AgC2N3 (Pnma), Te substituting for Ag, 1 in 8; DFT-LDA (remark: doubtful); net spin moment of the cell: 0.989 μB
rhombohedral Cl12 Ni1 Sc7 (R3̄), substitutional zirconium impurity at the scandium site (Zr_Sc) (next to 6 Cl), substituted fraction x = 1/14; DFT (PBEsol); net spin moment of the cell: 2.995 μB; largest spin moment on one atom: 0.993 μB
monoclinic Ag2 F6 Mn1 (C2/m), substitutional lead impurity at the silver site (Pb_Ag), substituted fraction x = 1/6; TASK; net spin moment of the cell: 10 μB; largest spin moment on one atom: 3.468 μB
tetragonal Pb1 Se2 (I4/mcm), substitutional vanadium impurity at the lead site, x_V = 25%; r2SCAN meta-GGA (remark: doubtful: the moment doesn't fit the electron count, so bands are partly filled on this k-mesh); net spin moment of the cell: 2.752 μB; largest spin moment on one atom: 2.516 μB
rhombohedral Cr2 Ge1 Mn1 Te6 (R3), substitutional tin impurity at the chromium site (Sn_Cr) (site 1 of 2), substituted fraction x = 1/6; HSE06 hybrid DFT; net spin moment of the cell: 24.57 μB; largest spin moment on one atom: 4.037 μB
Cs3PdH5 (P4/mbm), neutral Cu interstitial, 36-atom cell; optPBE-vdW; net spin moment of the cell: 0.934 μB; largest spin moment on one atom: 0.149 μB
orthorhombic Be1 Hg1 S3 Zn1 (Imm2), substitutional antimony impurity at the sulfur site (Sb_S) (next to 2 Be), substituted fraction x = 1/15; r2SCAN+D3(BJ)-ATM; net spin moment of the cell: 1 μB; largest spin moment on one atom: 0.165 μB
ScSbO4 (P21/c), neutral Sb vacancy, 24-atom cell; r2SCAN meta-GGA; net spin moment of the cell: 5 μB; largest spin moment on one atom: 1.120 μB
trigonal As1 Ba1 O6 V1 (P312), neutral oxygen vacancy (Vac_O), supercell of 27 atoms; r2SCAN meta-GGA; net spin moment of the cell: 2 μB; largest spin moment on one atom: 0.792 μB
rhombohedral Ir1 Na1 S2 (R3̄m), substitutional arsenic impurity at the sulfur site (As_S), substituted fraction x = 1/26; r2SCAN+rVV10; net spin moment of the cell: 0.994 μB; largest spin moment on one atom: 0.142 μB
Mg2CuTeO6 (P1), neutral Mg vacancy (5-fold site), 30-atom cell; r2SCAN meta-GGA; net spin moment of the cell: 3 μB; largest spin moment on one atom: 0.932 μB
Sr3VSi2O8 (P-3m1), neutral Sr vacancy (23-fold site), 42-atom cell; r2SCAN meta-GGA; net spin moment of the cell: 7 μB
monoclinic Cd1 Cl2 F1 K1 (P2₁/m), neutral potassium vacancy (V_K), supercell of 30 atoms; HISS; net spin moment of the cell: 1 μB
monoclinic Sr1 Te4 Y2 (P2/m), neutral yttrium vacancy (V_Y) (site 2 of 2), supercell of 28 atoms; DFT (PBEsol) (remark: doubtful); net spin moment of the cell: 1.042 μB; largest spin moment on one atom: 0.079 μB
ZnWO4 (P2/c), Sb substituting for Zn, 1 in 4; r2SCAN meta-GGA; net spin moment of the cell: 1 μB; largest spin moment on one atom: 0.172 μB
monoclinic Mn2 S6 Sn1 (C2/m), neutral sulfur vacancy (V_S) (next to 3 Mn), supercell of 27 atoms; DFT-LDA (remark: doubtful: the moment doesn't fit the electron count, so bands are partly filled on this k-mesh); net spin moment of the cell: 18.63 μB; largest spin moment on one atom: 3.240 μB